B2GP-PLYP-D3(BJ)//ωB97X-D3(BJ) gives cleavage of the MoBr2–CO bond in gas-phase MoBr2(CO) (remark: not checked against measurements) a bond dissociation energy at 0 K of 1.12 eV.
transition-state theory on rev-vdW-DF2//r2SCAN+rVV10 predicts that the reaction [C2H2N3]* + HfCl4 → Cl* + [C2H2N3]HfCl3 at a full inhibitor layer of 1,2,4-triazole (bound by triazole + NH2* → C2H2N3* + NH3; 3.4 per nm²) on a-Si3N4 with 4.3 NH2/nm² and 4.3 NH/nm² (1.16 nm² slab cell, gas phase at 10 Pa) (remark: not checked against measurements; its edge-sharing tetrahedra may be unusually reactive; one patch of a glass that a learned potential made; the slab has a lower form; with estimated vibrations) has a log10 of the net rate per site in s⁻¹, ignoring competing reactions (150 °C) of -13.3, a log10 of the net rate per site in s⁻¹, ignoring competing reactions (250 °C) of -9.4 and a log10 of the net rate per site in s⁻¹, ignoring competing reactions (350 °C) of -8.1.